First-principles data

- SiC (F-43m), Sc on Si's site at the Si core of the 90° Shockley partial, Burgers vector 1/6⟨112⟩, line along ⟨110⟩, glide plane (111), core structure: glide set, with the double-period reconstruction, one defect per 12.3 Å of line: HSE06 on r2SCAN geometries (remark: not checked against measurements) most stable charge state (at the core, Fermi level at mid-gap) 1 e, most stable charge state (in the bulk, Fermi level at mid-gap) -1 e, transition level above the bulk valence band (+1/0, at the core) 1.48 eV, transition level above the bulk valence band (0/-1, at the core) 1.78 eV, transition level above the bulk valence band (0/-1, in the bulk) 0.57 eV